Within r²SCAN+rVV10, the reaction B-O-H* + Sn(NMe2)4 → B-O-Sn(NMe2)3* + HNMe2 (next cycle's ligand exchange; following O-H* + BCl3 → O-BCl2* + HCl and then O-BCl2* + H2O → O-BCl(OH)* + HCl and then O-BCl(OH)* + H2O → O-B(OH)2* + HCl; the grafted B is bonded to one O of the surface) on α-cristobalite SiO2(101) slab with 4.9 single Si–OH groups per square nanometer of surface (1.63 nm² cell) is found to have a length of the newly formed Sn–O bond in the product of 1.98 Å.
Within DFT-PBEsol, random substitution of ruthenium by tungsten in Ru (ruthenium) in P63/mmc (12.0 per 100 lattice sites) is found to have a closest W···W contact of 2.67 Å, a minimum interatomic distance r_min for W-Ru pairs of 2.57 Å and a closest Ru···Ru contact of 2.59 Å.
The band of the antisymmetric Hf-O stretch of O bonded to three Hf (mixed with the antisymmetric Hf-O stretch of O bonded to two Hf; skeletal bend at Hf bonded to seven O; one mode per cell) at the reacting site after the step HfCl3* → HfCl2* + Cl* (earlier: HfCl4 dissociates at its bond to Cl) on bare (-111) surface of monoclinic HfO2 (1.3 nm² cell) was studied in rev-vdW-DF2 (remark: not checked against measurements; the product may have lower forms; less sure, as it couples to atoms that were held), where its surface-normal component of the infrared intensity per cell equals 1.9 km/mol.
Within rev-vdW-DF2, the band of the bend of SiH bonded to three Si (6 modes per cell) beside the reacting site before the step SiHCl3(g) → SiHCl2* + Cl* (at two bonded surface atoms (bare Si and bare Si)) on otherwise hydrogen-covered silicon (110) face (1.3 nm² cell) (remark: not checked against measurements) is found to have a surface-normal component of the infrared intensity per cell of 3.6 km/mol.
Within PBEsol ΔSCF on r²SCAN+rVV10 geometries, a C atom (in C6H16NSi; bonded to 3 H and C; one of 4 alike) of the adsorbed product of the step SiH3* → SiH2* + H* (earlier: SiH3(NiPr2) dissociates at its bond to NiPr2) on pristine (0001) facet of α-phase Al2O3 (coverage 0.73 per nm²) (remark: its lab check passed, but had no case like this; the product may have lower forms) is found to have a C 1s binding energy (referenced to the vacuum level of the adsorbate-free surface, calibrated to one measured line) of 289.14 eV.